{"compound": "CH₃CCH(a) → CH₃CC(a) + H(a) on the W(110) facet", "method": "harmonic transition-state theory on r2SCAN+rVV10//rev-vdW-DF2", "remark": "the same calculation in rev-vdW-DF2 missed its lab check on barriers", "log10 of the forward rate constant in s⁻¹ at 200 °C": 2.2, "log10 of the forward rate constant in s⁻¹ at 300 °C": 4.2, "log10 of the forward rate constant in s⁻¹ at 400 °C": 5.6, "log10 of the reverse rate coefficient in s⁻¹ per surface site at 300 °C, for unit coverages of the reacting species": 2.2, "log10 of the reaction probability per gas-surface collision at 300 °C": 0.0}
{"compound": "O₃ on unpassivated GaSb(110)", "system": "coverage 0.63 per nm², reacted: split into 3 × O (on Ga and Sb), 2 O-O bonds opened", "method": "rev-vdW-DF2//r2SCAN+rVV10", "remark": "the same calculation in r2SCAN+rVV10 missed its lab check; other products may be lower", "reactive adsorption energy from the gas (negative if exothermic) [eV]": -7.25}
{"compound": "GaN", "system": "complex formed by Mn replacing Ga and Ca replacing Ga, charge -1, spin 2, about Cs symmetry, nucleus: N with 1 Mn at 1.87 Å, 2 Ga at 1.91 Å and 1 Ca at 2.26 Å, 1.87 Å from the atom with the most spin", "method": "HSE06", "¹⁴N isotropic hyperfine coupling constant [MHz]": -1.41, "¹⁴N dipolar HFCC A_dip (A∥ = A_iso + 2A_dip) [MHz]": -2.07, "¹⁴N quadrupole coupling constant e²qQ/h [MHz]": -2.27, "asymmetry of the EFG tensor": 0.25, "Voronoi spin population of the atom [electrons]": -0.055, "net s-electron spin within the atom's projector augmented-wave sphere [electrons]": -0.004}
{"compound": "chlorine substituting for oxygen in amorphous Ga₂O₃", "system": "at an O site originally bonded to Ga at 1.79 Å, Ga at 1.86 Å, Ga at 1.98 Å", "method": "HISS", "remark": "a learned potential made the glass; not checked against measurements; one site in one model; one of its charges may have a lower form; the ion has left its site, so it's more like an interstitial near a neutral vacancy; includes a lasting rearrangement of the glass", "trap depth Ec − Et (+1/−1) [eV]": 0.53}
{"compound": "OH/NH-terminated β-Si₃N₄(0001) (6.0 OH/nm², 6.0 NH/nm²)", "system": "etch step (*N)2(*NH)Si(OH) + H2O(g) + H2O(g) → (*N)2Si(OH)2···*NH2 + H2O(g) (H2O adding across the Si-N back bond (to *NH), with a second H2O as the proton's relay), 1.50 nm² cell", "method": "r2SCAN+rVV10", "remark": "not checked against measurements; the surface is metastable, as it has a lower form", "simultaneous adsorption energy of both reactant molecules (below zero when bound) [eV]": -1.33, "E(separated products) − E(separated reactants) [eV]": 1.00, "ΔEr for the most favorable site identified (isolated reactants → isolated products) [eV]": 0.89, "reaction energy ΔEr (free reactants to adsorbed products, desorption excluded) [eV]": 0.36, "E_des of the gaseous product [eV]": 0.65}
{"compound": "4H-SiC", "space_group": "P63mc", "system": "Al on Si's site next to B on C's site, 4H polytype, charge +1, spin 1/2, on the hexagonal site of Si and the quasi-cubic site of C, about Cs symmetry, nucleus: Al with 3 C at 1.93 Å and 1 B at 2.38 Å, part of the defect, 2.38 Å from the atom with the most spin", "method": "DD-PBE0 on HSE06 geometries", "remark": "this charge is never the stable one; probably depends on the cell's size; the isotropic part lacks core polarization", "isotropic ²⁷Al HFCC [MHz]": -9.09, "²⁷Al anisotropic hyperfine constant b (A∥ = a + 2b) [MHz]": 0.87}
{"compound": "(Y, Ta) co-doped BaZrO₃ perovskite (1 Y and 1 Ta on Zr sites per 8 f.u.)", "system": "lowest arrangement found, stress-free, space group P4/m, pseudocubic axes a ≤ b ≤ c, single domain at 0 K and fixed strain", "method": "r2SCAN+rVV10 with PBEsol's Born charges and ε∞", "remark": "this method missed its lab check", "directionally averaged static relative permittivity εr": 57.3, "static relative permittivity along the a axis": 64.1, "static εr along b": 64.1, "c-axis static dielectric constant": 43.7}
{"compound": "polar o-phase (Pca21) Hf₀.₅Zr₀.₅O₂ (101) film with 8 layers of metal ions and vacuum on both sides", "system": "polar axis c, Hf and Zr in alternate planes, with 3 HF taken up on each face per 37 Å² cell", "method": "r2SCAN+rVV10", "remark": "not checked against measurements; it may have no barrier to the lower form; only metastable", "average bond length of F bonded to 1 cation at the positive polar face [angstrom]": 1.98, "average net Bader charge of fluorine bonded to 1 cation(s) at the positively polarized face [e]": -0.75, "mean bond length of fluorine with 2 cation neighbours on the positively polarised face [angstrom]": 2.15, "mean net Bader charge of F coordinated to 2 metal atoms at the positive polar face [e]": -0.78, "mean bond length of oxygen with 3 cation neighbours on the positively polarised face [angstrom]": 2.09, "mean net Bader charge of O coordinated to 3 metal atoms at the positive polar face [e]": -1.31}
{"compound": "InGaZnO₄", "space_group": "P2/m, #10", "system": "complex formed by a vacant In site and Ga on the Zn site, with its cations ordered, on the In site with 6 O neighbours at a mean 2.19 Å, net spin 2 μB at charge +2 and 1 μB at charge +1", "method": "HSE06", "remark": "the same atoms are lower as another defect; from an extrapolated curve; such barriers missed their lab check, and real ones can be far lower", "classical electron-capture energy barrier from the crossing of the configuration-coordinate curves, initial charge +2 [eV]": 0.32, "Eb (Marcus), electron capture, q = +2 [eV]": 0.39, "classical h⁺ capture barrier (CCD curve crossing, q_initial = +1) [eV]": 0.05, "non-radiative hole-capture barrier by Marcus theory, starting from charge state +1 [eV]": 0.06}
{"compound": "the reaction Hf(CH3O)(MeCp)2N* → Hf(MeCp)2N* + CH3O* on Hf/N-terminated HfN(100)", "method": "harmonic transition-state theory on optB88-vdW//rev-vdW-DF2", "remark": "the same calculation in rev-vdW-DF2 missed its lab check on barriers; an adsorbate's ring lies on the surface, and has nearly left its metal", "log10 of the reverse rate coefficient in s⁻¹ per surface site at 300 °C, for unit coverages of the reacting species": 1.4}
{"compound": "Zr at the fcc Cu Σ27(115)[11̄0] symmetric tilt grain boundary", "system": "substituting for Cu 2.6 Å from the boundary plane, one solute atom per 1.00 nm²", "method": "r²SCAN", "remark": "this method missed its lab check", "solute binding energy relative to a substitutional site in bulk Cu, negative if bound [eV]": -0.07}
{"compound": "ZnO", "system": "complex formed by Na replacing Zn and N replacing O, charge -1, spin 1/2, about C3v symmetry, nucleus: O with 4 Zn at 1.96 to 1.99 Å, 3.29 Å from the atom with the most spin, mean of 6 alike", "method": "PBEsol on HSE06 geometries", "isotropic hyperfine parameter a for ¹⁷O [MHz]": 2.06, "¹⁷O anisotropic HFCC A_aniso (A∥ = A_iso + 2A_aniso) [MHz]": -0.26, "oxygen-17 quadrupole coupling constant (QCC) [MHz]": -0.38, "Voronoi spin population of the atom [electrons]": -0.001}
{"compound": "Ga,P-codoped polar orthorhombic Hf₀.₅Zr₀.₅O₂ (Pca2₁) with 6.25% Ga and 6.25% P on the cation sites", "system": "stress-free, one quasi-random Hf14Zr14Ga2P2O64 cell", "method": "PBEsol", "remark": "not checked against measurements", "calculated band gap (counting any defect levels) [eV]": 3.79}
{"compound": "Ir", "space_group": "Fm-3m", "system": "randomly placed Sn atoms on Ir sites, 12.0 per 100 lattice sites, atoms at rest, averaged over directions", "method": "r2SCAN + Kubo-Greenwood on PBEsol geometries", "ρ_res [μΩ·cm]": 59.3, "ratio of residual resistivity ρ0 to defect content [μΩ cm per % of sites]": 4.9}
{"compound": "SiF2 adsorbed on Pt(111)", "method": "rev-vdW-DF2", "shortest interfacial Si–Pt bond, adsorbate Si to surface Pt [angstrom]": 2.31, "F-Si bond length of the adsorbed species [angstrom]": 1.60}
{"compound": "amorphous In-Zn oxide (In:Zn = 2:1)", "system": "O atom (neighbours In at 2.06 Å (which has 6 O), In at 2.09 Å (6 O), In at 2.12 Å (6 O); 3.69 Å from the defect) at an O vacancy holding one H (charge -1; as H on metal; the missing O was bonded to 2 In and 2 Zn; nearest metals Zn at 2.1 Å, Zn at 2.2 Å, In at 2.5 Å, In at 2.5 Å and In at 3.2 Å)", "method": "r2SCAN ΔSCF", "remark": "not checked against measurements; a learned potential made the glass; the structure isn't a minimum in HSE06; it may ionize in a larger cell; metals trap two of the electrons, and in HSE06 such forms are almost never as stable as charge +1; includes a lasting rearrangement of the glass; without the cell's charged background, about 0.2 eV higher per unit of positive charge", "oxygen 1s core-level binding energy minus its mean value in the film without defects [eV]": -0.30}